Calculated properties

Crystal, Space group, Functional, Formation energy [eV/atom]
PdBe₅, F-43m, DFT-LDA, -0.34
NbZr₃C₄, Pm-3m, DFT-LDA, -0.89